First-principles data

We ran r2SCAN-D4/SMD//B3LYP-D4 on the aqueous cleavage of the Hf-O bond of HfF3-OSi(OH)3 (a cluster model of a silicate of Hf) by acid hydrolysis with H3O⁺ (with 3 extra water molecules treated explicitly, 1 mol L⁻¹ etchant, via hydrolysis) (remark: this method missed its lab check; includes the metal's uptake of water; the metal may hold too few waters; forms with a further bridge, which can be much lower, were left out) and found that its Gibbs energy of the reactant complex relative to the separated reactants (25 °C) is -56.6 kJ/mol, its Gibbs energy of the transition state relative to the separated reactants (Hf-O breaks, 25 °C) is -24.8 kJ/mol and its Gibbs energy of the product complex relative to the separated reactants (25 °C) is -58.3 kJ/mol.
We ran ωB97M-V/SMD//B3LYP-D4 on Si–N bond cleavage in Si(OH)3-NHSi(CH3)3 (a cluster model of SiCN) by HF2⁻ in aqueous solution (with 3 extra explicit water molecules and 1 M etchant, via an associative route) (remark: this method missed its lab check) and found that its Gibbs energy of the reactant complex relative to the separated reactants (25 °C) is 19.5 kJ/mol, its Gibbs energy of the first transition state relative to the separated reactants (Si-F forms, 25 °C) is 44.6 kJ/mol, its Gibbs energy of the intermediate relative to the separated reactants (adduct, 25 °C) is -6.5 kJ/mol, its Gibbs energy of the second transition state relative to the separated reactants (Si-N breaks, 25 °C) is 2.9 kJ/mol and its Gibbs energy of the product complex relative to the separated reactants (25 °C) is -25.1 kJ/mol.
We ran LC-ωPBE-D3(BJ)/SMD//B3LYP-D4 on water-induced Ge–Sn bond scission in aqueous GeF3-SnH3 (a molecular model of GeSn) (pure water, 3 explicit water molecules added, via the associative pathway) (remark: this method missed its lab check) and found that its Gibbs energy of the reactant complex relative to the separated reactants (25 °C) is 27.4 kJ/mol, its Gibbs energy of the first intermediate relative to the separated reactants (adduct, 25 °C) is 42.9 kJ/mol, its Gibbs energy of the second transition state relative to the separated reactants (Ge-Sn breaks and 2 H transfers, 25 °C) is 181.1 kJ/mol, its Gibbs energy of the second intermediate relative to the separated reactants (with the bond broken and a new group on the center, 25 °C) is 168.3 kJ/mol, its Gibbs energy of the third transition state relative to the separated reactants (H transfer, 25 °C) is 172.3 kJ/mol and its Gibbs energy of the product complex relative to the separated reactants (25 °C) is 34.1 kJ/mol.
When the attack of NH3 on Sn(CH3)(OH)2-OSn(OH)2CH3 (a cluster representing a tin-oxo resist) that breaks the Sn–O bond in water (pathway with the entering group first bound to the metal, at 1 M etchant with 3 more explicit waters) is calculated with LC-ωPBE-D3(BJ)/SMD//B3LYP-D4 (remark: this method missed its lab check; includes the metal's uptake of water; the metal may hold too few waters; forms with a further bridge, which can be much lower, were left out), the Gibbs energy of the reactant complex relative to the separated reactants (25 °C) is 4.8 kJ/mol, the Gibbs energy of the first transition state relative to the separated reactants (Sn-N forms, 25 °C) is 20.8 kJ/mol, the Gibbs energy of the first intermediate relative to the separated reactants (with the bond whole and a new group other than water on the metal, 25 °C) is -9.1 kJ/mol, the Gibbs energy of the second transition state relative to the separated reactants (2 H transfers, 25 °C) is 11.6 kJ/mol, the Gibbs energy of the second intermediate relative to the separated reactants (with the bond whole and a new group other than water on the metal, 25 °C) is -30.7 kJ/mol and the Gibbs energy of the third transition state relative to the separated reactants (Sn-O breaks, 25 °C) is -4.2 kJ/mol.
When the aqueous cleavage of the Si-O bond of Si(OH)2F-OSi(OH)3 (a cluster model of SiO2) by water (helped by F⁻) (3 further explicit waters, etchant at 1 mol/L, associative path) is calculated with ωB97M-V/C-PCM//B3LYP-D4 (remark: this method missed its lab check), the Gibbs energy of the reactant complex relative to the separated reactants (25 °C) is -17.6 kJ/mol, the Gibbs energy of the first intermediate relative to the separated reactants (adduct, 25 °C) is 13.7 kJ/mol, the Gibbs energy of the second transition state relative to the separated reactants (H transfer, 25 °C) is 30.8 kJ/mol, the Gibbs energy of the second intermediate relative to the separated reactants (adduct, 25 °C) is 20.5 kJ/mol, the Gibbs energy of the third transition state relative to the separated reactants (Si-O breaks and H transfer, 25 °C) is 35.3 kJ/mol and the Gibbs energy of the product complex relative to the separated reactants (25 °C) is -0.3 kJ/mol.
When Ge-H bond scission by HF in GeH(GeH3)2-H (a Ge model cluster) in water (1 M etchant, +2 explicit H2O, direct reaction, no adduct formed) is calculated with r2SCAN-D4/SMD//B3LYP-D4 (remark: this method missed its lab check), the Gibbs energy of the reactant complex relative to the separated reactants (25 °C) is 25.7 kJ/mol, the Gibbs energy of the transition state relative to the separated reactants (Ge-F forms, Ge-H breaks and H transfer, 25 °C) is 136.1 kJ/mol and the Gibbs energy of the product complex relative to the separated reactants (25 °C) is 18.0 kJ/mol.
We ran PBE0-D3(BJ)/SMD//B3LYP-D4 on the aqueous cleavage of the Zn-O bond of Zn(OH)(H2O)2-OSn(OH)3 (a cluster model of an oxide of In, Ga, Zn or Sn, such as IGZO or ITO) by oxalic acid (pathway with the entering group first bound to the metal, at 1 M etchant with 3 more explicit waters) (remark: this method missed its lab check; includes the metal's uptake of water; the metal may hold too few waters; forms with a further bridge, which can be much lower, were left out) and found that its Gibbs energy of the reactant complex relative to the separated reactants (25 °C) is -119.2 kJ/mol, its Gibbs energy of the first transition state relative to the separated reactants (Zn-O forms, 25 °C) is -103.5 kJ/mol, its Gibbs energy of the first intermediate relative to the separated reactants (with the bond whole and a new group other than water on the metal, 25 °C) is -133.2 kJ/mol, its Gibbs energy of the second intermediate relative to the separated reactants (with the bond whole and a new group other than water on the metal, 25 °C) is -130.0 kJ/mol, its Gibbs energy of the third transition state relative to the separated reactants (Zn-O breaks, 25 °C) is -109.5 kJ/mol and its Gibbs energy of the product complex relative to the separated reactants (25 °C) is -119.7 kJ/mol.
We ran PBE0-D3(BJ)/SMD//B3LYP-D4 on Sn-O bond breaking by HF(aq) plus H3O⁺(aq) in SnO2 modeled as a Sn(OH)2F-OSn(OH)3 cluster (3 extra explicit H2O, [preassociated etchant] = 1 M, via initial coordination of the entering group to the metal) (remark: this method missed its lab check; includes the metal's uptake of water; the metal may hold too few waters; forms with a further bridge, which can be much lower, were left out) and found that its Gibbs energy of the reactant complex relative to the separated reactants (25 °C) is -86.5 kJ/mol, its Gibbs energy of the first intermediate relative to the separated reactants (with the bond whole and a new group other than water on the metal, 25 °C) is -137.6 kJ/mol, its Gibbs energy of the second intermediate relative to the separated reactants (with the bond whole and a new group other than water on the metal, 25 °C) is -80.6 kJ/mol, its Gibbs energy of the third transition state relative to the separated reactants (Sn-O breaks, 25 °C) is -77.0 kJ/mol and its Gibbs energy of the product complex relative to the separated reactants (25 °C) is -117.2 kJ/mol.
We ran LC-ωPBE-D3(BJ)/SMD//B3LYP-D4 on the aqueous reaction Si(NHSiH3)3-NH2 + OH⁻ (Si–N scission, SiN_x cluster model) (with 3 extra explicit water molecules and 1 M etchant, via an associative route) (remark: this method missed its lab check) and found that its Gibbs energy of the reactant complex relative to the separated reactants (25 °C) is 32.1 kJ/mol, its Gibbs energy of the first transition state relative to the separated reactants (Si-O forms, 25 °C) is 60.0 kJ/mol, its Gibbs energy of the first intermediate relative to the separated reactants (adduct, 25 °C) is 35.5 kJ/mol, its Gibbs energy of the second transition state relative to the separated reactants (H transfer, 25 °C) is 38.9 kJ/mol, its Gibbs energy of the second intermediate relative to the separated reactants (adduct, 25 °C) is 21.9 kJ/mol and its Gibbs energy of the product complex relative to the separated reactants (25 °C) is -46.4 kJ/mol.
We ran ωB97M-V/C-PCM//B3LYP-D4 on In–Sb bond cleavage in In(OH)2(H2O)-SbH2 (a cluster model of InSb) by OH⁻ in aqueous solution (with 3 extra water molecules treated explicitly, 1 mol L⁻¹ etchant, via hydrolysis) (remark: this method missed its lab check; includes the metal's uptake of water; the metal may hold too few waters) and found that its Gibbs energy of the reactant complex relative to the separated reactants (25 °C) is -58.9 kJ/mol, its Gibbs energy of the intermediate relative to the separated reactants (with the bond broken and no new group other than water on the metal, 25 °C) is 29.6 kJ/mol, its Gibbs energy of the second transition state relative to the separated reactants (H transfer, 25 °C) is 60.9 kJ/mol and its Gibbs energy of the product complex relative to the separated reactants (25 °C) is 14.2 kJ/mol.
We ran ωB97M-V/C-PCM//B3LYP-D4 on the wet-etch step in which H3PO4 in water breaks the Si-N bond of the SiCN cluster model Si(CH3)(NH2)2-NHSiH3 (with 3 extra explicit water molecules and 1 M etchant, via an associative route) (remark: this method missed its lab check) and found that its Gibbs energy of the reactant complex relative to the separated reactants (25 °C) is -4.9 kJ/mol, its Gibbs energy of the first transition state relative to the separated reactants (Si-O forms, 25 °C) is 9.8 kJ/mol, its Gibbs energy of the first intermediate relative to the separated reactants (adduct, 25 °C) is -27.5 kJ/mol, its Gibbs energy of the second transition state relative to the separated reactants (2 H transfers, 25 °C) is -11.8 kJ/mol, its Gibbs energy of the second intermediate relative to the separated reactants (adduct, 25 °C) is -54.8 kJ/mol and its Gibbs energy of the third transition state relative to the separated reactants (2 H transfers, 25 °C) is 19.6 kJ/mol.
We ran r2SCAN-D4/SMD//B3LYP-D4 on the aqueous cleavage of the Si-O bond of Si(OH)2F-OSiH3 (a cluster model of SiO2) by water (helped by H2PO4⁻) (3 further explicit waters, etchant at 1 mol/L, associative path) (remark: this method missed its lab check) and found that its Gibbs energy of the reactant complex relative to the separated reactants (25 °C) is -11.1 kJ/mol, its Gibbs energy of the first transition state relative to the separated reactants (Si-O forms, 25 °C) is 34.9 kJ/mol, its Gibbs energy of the first intermediate relative to the separated reactants (adduct, 25 °C) is 20.5 kJ/mol, its Gibbs energy of the second intermediate relative to the separated reactants (adduct, 25 °C) is 25.5 kJ/mol, its Gibbs energy of the third transition state relative to the separated reactants (Si-O breaks and H transfer, 25 °C) is 42.7 kJ/mol and its Gibbs energy of the product complex relative to the separated reactants (25 °C) is 6.6 kJ/mol.
When the aqueous cleavage of the Si-O bond of Si(OSi(OH)3)2F-OSi(OH)3 (a cluster model of SiO2) by water (helped by H3PO4) (with 3 extra explicit water molecules and 1 M etchant, via an associative route) is calculated with ωB97M-V/C-PCM//B3LYP-D4 (remark: this method missed its lab check), the Gibbs energy of the reactant complex relative to the separated reactants (25 °C) is 18.2 kJ/mol, the Gibbs energy of the first intermediate relative to the separated reactants (adduct, 25 °C) is 52.7 kJ/mol, the Gibbs energy of the second intermediate relative to the separated reactants (adduct, 25 °C) is 70.0 kJ/mol, the Gibbs energy of the third intermediate relative to the separated reactants (adduct, 25 °C) is 54.6 kJ/mol, the Gibbs energy of the fourth transition state relative to the separated reactants (Si-O breaks, 25 °C) is 59.2 kJ/mol and the Gibbs energy of the product complex relative to the separated reactants (25 °C) is 50.6 kJ/mol.
We ran LC-ωPBE-D3(BJ)/SMD//B3LYP-D4 on the cleavage of the Si–Si bond in the Si cluster model Si(SiH3)2(OH)-SiH3 by aqueous HF2⁻ (1 further explicit water, etchant at 1 mol/L, associative path) (remark: this method missed its lab check; with so few waters the separated reactants lie too high, so the etchant seems too reactive) and found that its Gibbs energy of the reactant complex relative to the separated reactants (25 °C) is 19.7 kJ/mol, its Gibbs energy of the first transition state relative to the separated reactants (Si-F forms, 25 °C) is 61.5 kJ/mol, its Gibbs energy of the first intermediate relative to the separated reactants (adduct, 25 °C) is 40.0 kJ/mol, its Gibbs energy of the second intermediate relative to the separated reactants (with the bond broken and a new group on the center, 25 °C) is 84.0 kJ/mol and its Gibbs energy of the product complex relative to the separated reactants (25 °C) is -77.0 kJ/mol.
When the aqueous cleavage of the In-O bond of In(OH)2(H2O)-OGa(OH)2(H2O) (a cluster model of an oxide of In, Ga, Zn or Sn, such as IGZO or ITO) by H3PO4 (3 further explicit waters, etchant at 1 mol/L, a path on which the metal first binds the new group) is calculated with PBE0-D3(BJ)/SMD//B3LYP-D4 (remark: this method missed its lab check; includes the metal's uptake of water; the metal may hold too few waters; forms with a further bridge, which can be much lower, were left out), the Gibbs energy of the reactant complex relative to the separated reactants (25 °C) is -80.7 kJ/mol, the Gibbs energy of the first transition state relative to the separated reactants (In-O forms, 25 °C) is -48.9 kJ/mol, the Gibbs energy of the first intermediate relative to the separated reactants (with the bond whole and a new group other than water on the metal, 25 °C) is -64.9 kJ/mol, the Gibbs energy of the second transition state relative to the separated reactants (2 H transfers, 25 °C) is -64.6 kJ/mol, the Gibbs energy of the second intermediate relative to the separated reactants (with the bond whole and a new group other than water on the metal, 25 °C) is -89.3 kJ/mol and the Gibbs energy of the third transition state relative to the separated reactants (In-O breaks, 25 °C) is -50.0 kJ/mol.
When Ge-H bond scission by HF in GeH(GeH3)F-H (a Ge model cluster) in water (with 3 extra explicit water molecules and 1 M etchant, via an associative route) is calculated with ωB97M-V/C-PCM//B3LYP-D4 (remark: this method missed its lab check), the Gibbs energy of the reactant complex relative to the separated reactants (25 °C) is 34.6 kJ/mol, the Gibbs energy of the intermediate relative to the separated reactants (adduct, 25 °C) is 56.4 kJ/mol, the Gibbs energy of the second transition state relative to the separated reactants (Ge-H breaks and H transfer, 25 °C) is 134.7 kJ/mol and the Gibbs energy of the product complex relative to the separated reactants (25 °C) is -6.8 kJ/mol.
When Ge–H bond scission by HF(aq) in the GeH(SiH3)F–H cluster model of SiGe (with 3 extra explicit water molecules and 1 M etchant, via an associative route) is calculated with PBE0-D3(BJ)/SMD//B3LYP-D4 (remark: this method missed its lab check), the Gibbs energy of the reactant complex relative to the separated reactants (25 °C) is 26.5 kJ/mol, the Gibbs energy of the intermediate relative to the separated reactants (adduct, 25 °C) is 41.7 kJ/mol, the Gibbs energy of the second transition state relative to the separated reactants (Ge-H breaks and 2 H transfers, 25 °C) is 117.1 kJ/mol and the Gibbs energy of the product complex relative to the separated reactants (25 °C) is 9.9 kJ/mol.
When the aqueous cleavage of the Si-Si bond of SiF-Si at a corner of a ten-atom cage cut from silicon and capped with H, as on a (111) face (a cluster model of silicon) by HF (3 further explicit waters, etchant at 1 mol/L, associative path) is calculated with PBE0-D3(BJ)/SMD//B3LYP-D4 (remark: this method missed its lab check), the Gibbs energy of the reactant complex relative to the separated reactants (25 °C) is 25.0 kJ/mol, the Gibbs energy of the first transition state relative to the separated reactants (Si-F forms and 2 H transfers, 25 °C) is 56.8 kJ/mol, the Gibbs energy of the first intermediate relative to the separated reactants (adduct, 25 °C) is 53.8 kJ/mol, the Gibbs energy of the second intermediate relative to the separated reactants (with the bond broken and a new group on the center, 25 °C) is 94.7 kJ/mol, the Gibbs energy of the third transition state relative to the separated reactants (H transfer, 25 °C) is 108.5 kJ/mol and the Gibbs energy of the product complex relative to the separated reactants (25 °C) is -19.9 kJ/mol.
When Mo–O bond cleavage in MoO2(OH)-OMoO2OH (a cluster model of MoO3) by OH⁻ in aqueous solution (with 3 extra water molecules treated explicitly, 1 mol L⁻¹ etchant, via hydrolysis) is calculated with LC-ωPBE-D3(BJ)/SMD//B3LYP-D4 (remark: this method missed its lab check; includes the metal's uptake of water; the metal may hold too few waters; forms with a further bridge, which can be much lower, were left out), the Gibbs energy of the reactant complex relative to the separated reactants (25 °C) is -85.8 kJ/mol, the Gibbs energy of the transition state relative to the separated reactants (Mo-O breaks, 25 °C) is -59.8 kJ/mol and the Gibbs energy of the product complex relative to the separated reactants (25 °C) is -69.4 kJ/mol.
We ran PBE0-D3(BJ)/SMD//B3LYP-D4 on hydrolysis of Si(OH)F2–OSiH3 (a cluster mimicking SiO2) at the Si–O bond promoted by HF(aq) (with 3 extra explicit water molecules and 1 M etchant, via an associative route) (remark: this method missed its lab check) and found that its Gibbs energy of the reactant complex relative to the separated reactants (25 °C) is 16.5 kJ/mol, its Gibbs energy of the first transition state relative to the separated reactants (Si-O forms, 25 °C) is 45.7 kJ/mol, its Gibbs energy of the first intermediate relative to the separated reactants (adduct, 25 °C) is 29.7 kJ/mol, its Gibbs energy of the second transition state relative to the separated reactants (3 H transfers, 25 °C) is 44.6 kJ/mol, its Gibbs energy of the second intermediate relative to the separated reactants (adduct, 25 °C) is 37.8 kJ/mol and its Gibbs energy of the third transition state relative to the separated reactants (H transfer, 25 °C) is 51.2 kJ/mol.
When the aqueous oxidation of the Si-C bond of Si(OSiH3)3-CH3 (a cluster model of a low-k organosilicate) by HO2⁻ (3 further explicit waters, etchant at 1 mol/L, multistep oxidation) is calculated with PBE0-D3(BJ)/SMD//B3LYP-D4 (remark: this method missed its lab check), the Gibbs energy of the reactant complex relative to the separated reactants (25 °C) is 30.4 kJ/mol, the Gibbs energy of the first transition state relative to the separated reactants (Si-O forms, 25 °C) is 53.6 kJ/mol, the Gibbs energy of the intermediate relative to the separated reactants (adduct, 25 °C) is 30.5 kJ/mol, the Gibbs energy of the second transition state relative to the separated reactants (C-O forms, Si-C breaks and O-O breaks, 25 °C) is 103.0 kJ/mol and the Gibbs energy of the product complex relative to the separated reactants (25 °C) is -331.5 kJ/mol.
When the HF-assisted hydrolysis of the Si–F bond in Si(OH)3-F in aqueous solution (with 3 extra explicit water molecules and 1 M etchant, via an associative route) is calculated with ωB97M-V/SMD//B3LYP-D4 (remark: this method missed its lab check), the Gibbs energy of the reactant complex relative to the separated reactants (25 °C) is 19.9 kJ/mol, the Gibbs energy of the first transition state relative to the separated reactants (Si-O forms and 3 H transfers, 25 °C) is 59.9 kJ/mol, the Gibbs energy of the intermediate relative to the separated reactants (adduct, 25 °C) is 52.7 kJ/mol, the Gibbs energy of the second transition state relative to the separated reactants (Si-F breaks and H transfer, 25 °C) is 75.3 kJ/mol and the Gibbs energy of the product complex relative to the separated reactants (25 °C) is 39.9 kJ/mol.
When the aqueous oxidation of the Si-Si bond of SiH(OH)-SiH2 in the ring SiH(OH)(SiH2)4 (a cluster model of amorphous silicon) by H2O2 (3 further explicit waters, etchant at 1 mol/L, multistep oxidation) is calculated with ωB97M-V/SMD//B3LYP-D4 (remark: this method missed its lab check), the Gibbs energy of the reactant complex relative to the separated reactants (25 °C) is 23.1 kJ/mol, the Gibbs energy of the first transition state relative to the separated reactants (Si-O forms and 3 H transfers, 25 °C) is 74.9 kJ/mol, the Gibbs energy of the intermediate relative to the separated reactants (adduct, 25 °C) is 67.9 kJ/mol, the Gibbs energy of the second transition state relative to the separated reactants (Si-O forms, Si-Si breaks, O-O breaks and H transfer, 25 °C) is 87.1 kJ/mol and the Gibbs energy of the product complex relative to the separated reactants (25 °C) is -510.4 kJ/mol.
When the aqueous cleavage of the B-N bond of B(NH2)(OH)-NHB(NH2)2 (a cluster model of boron nitride) by HF with H3O⁺ (3 additional explicit water molecules, 1 M preassociated etchant, associative pathway) is calculated with LC-ωPBE-D3(BJ)/SMD//B3LYP-D4 (remark: this method missed its lab check), the Gibbs energy of the reactant complex relative to the separated reactants (25 °C) is -20.7 kJ/mol, the Gibbs energy of the first transition state relative to the separated reactants (B-F forms, 25 °C) is -13.4 kJ/mol, the Gibbs energy of the first intermediate relative to the separated reactants (adduct, 25 °C) is -71.5 kJ/mol, the Gibbs energy of the second transition state relative to the separated reactants (3 H transfers, 25 °C) is -27.1 kJ/mol, the Gibbs energy of the second intermediate relative to the separated reactants (adduct, 25 °C) is -84.9 kJ/mol and the Gibbs energy of the product complex relative to the separated reactants (25 °C) is -102.5 kJ/mol.
We ran ωB97M-V/SMD//B3LYP-D4 on the aqueous cleavage of the Hf-O bond of Hf(OH)3-OY(OH)2(H2O) (a cluster model of doped or mixed HfO2) by HF with H3O⁺ (3 further explicit waters, etchant at 1 mol/L, its parts already together, a path on which the metal first binds the new group) (remark: this method missed its lab check; includes the metal's uptake of water; the metal may hold too few waters; forms with a further bridge, which can be much lower, were left out) and found that its Gibbs energy of the reactant complex relative to the separated reactants (25 °C) is -195.9 kJ/mol, its Gibbs energy of the first transition state relative to the separated reactants (Hf-F forms, 25 °C) is -163.6 kJ/mol, its Gibbs energy of the first intermediate relative to the separated reactants (with the bond whole and a new group other than water on the metal, 25 °C) is -238.1 kJ/mol, its Gibbs energy of the second transition state relative to the separated reactants (2 H transfers, 25 °C) is -188.7 kJ/mol, its Gibbs energy of the second intermediate relative to the separated reactants (with the bond whole and a new group other than water on the metal, 25 °C) is -200.9 kJ/mol and its Gibbs energy of the third transition state relative to the separated reactants (Hf-O breaks, 25 °C) is -193.7 kJ/mol.
We ran PBE0-D3(BJ)/SMD//B3LYP-D4 on the acidic hydrolysis of Si(OSiH3)(NH2)2-NHSiH3 (a SiON cluster model) at the Si-N bond by H3O⁺ in aqueous solution (with 3 extra explicit water molecules and 1 M etchant, via an associative route) (remark: this method missed its lab check) and found that its Gibbs energy of the reactant complex relative to the separated reactants (25 °C) is -13.9 kJ/mol, its Gibbs energy of the first transition state relative to the separated reactants (Si-O forms, 25 °C) is 9.2 kJ/mol, its Gibbs energy of the first intermediate relative to the separated reactants (adduct, 25 °C) is -15.3 kJ/mol, its Gibbs energy of the second intermediate relative to the separated reactants (adduct, 25 °C) is -9.4 kJ/mol, its Gibbs energy of the third intermediate relative to the separated reactants (adduct, 25 °C) is -60.1 kJ/mol and its Gibbs energy of the fourth transition state relative to the separated reactants (Si-O forms, 25 °C) is -19.2 kJ/mol.
We ran ωB97M-V/SMD//B3LYP-D4 on the aqueous cleavage of the Si-N bond of Si(NH2)3-NH2 (a cluster model of silicon nitride) by H2O2 (keeping its O-O bond) (with 3 extra explicit water molecules and 1 M etchant, via an associative route) (remark: this method missed its lab check) and found that its Gibbs energy of the reactant complex relative to the separated reactants (25 °C) is 9.8 kJ/mol, its Gibbs energy of the first transition state relative to the separated reactants (Si-O forms, 25 °C) is 51.0 kJ/mol, its Gibbs energy of the intermediate relative to the separated reactants (adduct, 25 °C) is -6.2 kJ/mol, its Gibbs energy of the second transition state relative to the separated reactants (Si-N breaks, 25 °C) is 6.9 kJ/mol and its Gibbs energy of the product complex relative to the separated reactants (25 °C) is -53.0 kJ/mol.
We ran LC-ωPBE-D3(BJ)/SMD//B3LYP-D4 on the aqueous cleavage of the Si-C bond of Si(OH)3-C2H5 (a cluster model of a low-k film, as made or after a plasma) by F⁻ (with 3 extra explicit water molecules and 1 M etchant, via an associative route) (remark: this method missed its lab check) and found that its Gibbs energy of the reactant complex relative to the separated reactants (25 °C) is 24.2 kJ/mol, its Gibbs energy of the first transition state relative to the separated reactants (Si-F forms, 25 °C) is 64.8 kJ/mol, its Gibbs energy of the intermediate relative to the separated reactants (adduct, 25 °C) is 62.0 kJ/mol, its Gibbs energy of the second transition state relative to the separated reactants (Si-C breaks and H transfer, 25 °C) is 184.8 kJ/mol and its Gibbs energy of the product complex relative to the separated reactants (25 °C) is -55.4 kJ/mol.
When the H3O⁺-assisted aqueous reaction of HF with the low-k SiOCH model cluster Si(CH3)3-OH that breaks the Si–O bond (3 more waters included explicitly, 1 mol dm⁻³ etchant with its components already associated, proceeds directly with no adduct) is calculated with PBE0-D3(BJ)/SMD//B3LYP-D4 (remark: this method missed its lab check), the Gibbs energy of the reactant complex relative to the separated reactants (25 °C) is 18.4 kJ/mol, the Gibbs energy of the transition state relative to the separated reactants (Si-F forms, Si-O breaks and 3 H transfers, 25 °C) is 61.5 kJ/mol and the Gibbs energy of the product complex relative to the separated reactants (25 °C) is -9.4 kJ/mol.
When Si–Sn bond cleavage in SiH3-SnH3 (a cluster model of SiGeSn) by F⁻ in aqueous solution (with 3 extra explicit water molecules and 1 M etchant, via an associative route) is calculated with PBE0-D3(BJ)/SMD//B3LYP-D4 (remark: this method missed its lab check), the Gibbs energy of the reactant complex relative to the separated reactants (25 °C) is 30.6 kJ/mol, the Gibbs energy of the first transition state relative to the separated reactants (Si-F forms, 25 °C) is 59.7 kJ/mol, the Gibbs energy of the first intermediate relative to the separated reactants (adduct, 25 °C) is 33.2 kJ/mol, the Gibbs energy of the second intermediate relative to the separated reactants (with the bond broken and a new group on the center, 25 °C) is 29.8 kJ/mol, the Gibbs energy of the third intermediate relative to the separated reactants (with the bond broken and a new group on the center, 25 °C) is 29.7 kJ/mol and the Gibbs energy of the fourth transition state relative to the separated reactants (H transfer, 25 °C) is 65.4 kJ/mol.
When the aqueous cleavage of the Si-C bond of SiF3-CH3 (a cluster model of a low-k organosilicate) by F⁻ (4 further explicit waters, etchant at 1 mol/L, associative path) is calculated with PBE0-D3(BJ)/SMD//B3LYP-D4 (remark: this method missed its lab check), the Gibbs energy of the reactant complex relative to the separated reactants (25 °C) is 35.1 kJ/mol, the Gibbs energy of the first intermediate relative to the separated reactants (adduct, 25 °C) is 1.0 kJ/mol, the Gibbs energy of the second transition state relative to the separated reactants (Si-O forms, 25 °C) is 26.9 kJ/mol, the Gibbs energy of the second intermediate relative to the separated reactants (adduct, 25 °C) is 27.0 kJ/mol, the Gibbs energy of the third transition state relative to the separated reactants (Si-C breaks and H transfer, 25 °C) is 119.9 kJ/mol and the Gibbs energy of the product complex relative to the separated reactants (25 °C) is -96.9 kJ/mol.
We ran ωB97M-V/SMD//B3LYP-D4 on Ge–Ge scission by F⁻ in aqueous media (germanium modeled as the Ge(GeH3)(OH)2–GeH3 cluster) (1 M etchant, +3 explicit H2O, direct reaction, no adduct formed) (remark: this method missed its lab check) and found that its Gibbs energy of the reactant complex relative to the separated reactants (25 °C) is 28.8 kJ/mol, its Gibbs energy of the first transition state relative to the separated reactants (Ge-F forms and Ge-Ge breaks, 25 °C) is 105.0 kJ/mol, its Gibbs energy of the intermediate relative to the separated reactants (with the bond broken and a new group on the center, 25 °C) is 95.9 kJ/mol, its Gibbs energy of the second transition state relative to the separated reactants (H transfer, 25 °C) is 117.9 kJ/mol and its Gibbs energy of the product complex relative to the separated reactants (25 °C) is 40.6 kJ/mol.